r2SCAN+rVV10 gives C14H19NO4 (P21, no. 4) a ΔH_f of -0.3 eV/atom.
DFT-r2SCAN gives the Mn-Fe-Pt compound Mn6FePt (P4/mmm, no. 123) a ΔH_f of -0.2 eV/atom.
DFT-r2SCAN gives the tantalum boride Ta8B11 (Imm2, no. 44) a ΔH_f of -0.8 eV/atom.
DFT-r2SCAN gives the Fe-Ni-Pd compound FeNi2Pd6 (P-3, no. 147) a ΔH_f of 0.0 eV/atom.
DFT-r2SCAN predicts that KGdTe2O8 (Cmcm) has a ΔH_f of -1.8 eV/atom.
r2SCAN+rVV10 predicts that Cs5NbS4Br2 (Amm2) has a ΔH_f of -1.6 eV/atom.
DFT-r2SCAN predicts that the Y-Rh-Ga compound YRh2Ga (R-3m, no. 166) has a ΔH_f of -0.9 eV/atom.
DFT-r2SCAN predicts that YSc3Pt2 (Pmc21) has a ΔH_f of -1.0 eV/atom.
DFT-r2SCAN gives Li4SnOsO6 (C2) a ΔH_f of -1.8 eV/atom.
DFT-r2SCAN predicts that Ag3Mg2P3O12 (C2/c, no. 15) has a ΔH_f of -2.0 eV/atom.
DFT-r2SCAN gives Ni3Sb (Pm-3m) a ΔH_f of -0.1 eV/atom. Experimentally, Ni3Sb (δ, Pmmn) has a formation enthalpy of -75.3 kJ/mol.
DFT-r2SCAN predicts that Pd4Ba2GeAs3 (P-4m2, no. 115) has a ΔH_f of -0.8 eV/atom.
DFT-r2SCAN gives the rubidium lanthanum neptunium oxide Rb4LaNp3O12 (Im-3m, no. 229) a ΔH_f of -3.0 eV/atom.
r2SCAN+U gives the lanthanum yttrium chromium oxide LaYCr2O8 (I-4m2, no. 119) a ΔH_f of -2.8 eV/atom.
DFT-r2SCAN predicts that the Pd-Pt-Ag compound PdPt2Ag6 (C2/m, no. 12) has a ΔH_f of 0.0 eV/atom.
r2SCAN+U gives the rubidium chromium tin oxide RbCr2SnO8 (C2/m, no. 12) a ΔH_f of -1.8 eV/atom.
DFT-r2SCAN gives the Pd-Pt-Cu compound Pd2Pt3Cu (P-3m1, no. 164) a ΔH_f of -0.1 eV/atom.
DFT-r2SCAN predicts that VCo2Ir (P4/mmm) has a ΔH_f of -0.2 eV/atom.
DFT-r2SCAN gives the Np-Ru compound NpRu2 (Fd-3m, no. 227) a ΔH_f of -0.2 eV/atom.
r2SCAN+rVV10 gives C22H16Cl2N6O4 (P-1) a ΔH_f of -0.1 eV/atom.
DFT-r2SCAN gives Ni5GeSi (P4/mmm, no. 123) a ΔH_f of -0.3 eV/atom.
DFT-r2SCAN gives Cr2NiPd9 (P4/mmm) a ΔH_f of -0.1 eV/atom.
DFT-r2SCAN gives CaSc2Zn9 (R-3m) a ΔH_f of -0.3 eV/atom.
r2SCAN+rVV10 gives Ba6Pd2I3Br (C2/m) a ΔH_f of -1.3 eV/atom.
DFT-r2SCAN gives the titanium niobium oxide TiNb2O7 (P1, no. 1) a ΔH_f of -3.0 eV/atom.
DFT-r2SCAN predicts that the calcium yttrium silicide Ca3Y3Si4 (Amm2, no. 38) has a ΔH_f of -0.7 eV/atom.
DFT-r2SCAN gives the hafnium palladium phosphide HfPd5P (P4/mmm, no. 123) a ΔH_f of -0.7 eV/atom.
DFT-r2SCAN gives Zr3AuS (Cmcm) a ΔH_f of -1.0 eV/atom.
r2SCAN+rVV10 predicts that the cesium thallium lead bromide Cs2TlPbBr6 (P21/c, no. 14) has a ΔH_f of -1.4 eV/atom.
DFT-r2SCAN gives the Y-Sc-Pd-Al compound Y2ScPd5Al2 (P4/mbm, no. 127) a ΔH_f of -0.9 eV/atom.
r2SCAN+rVV10 gives C12H16F4O4 (P-1) a ΔH_f of -0.6 eV/atom.
r2SCAN+rVV10 predicts that the rubidium plutonium zirconium selenide Rb4Pu3ZrSe8 (R-3m, no. 166) has a ΔH_f of -1.8 eV/atom.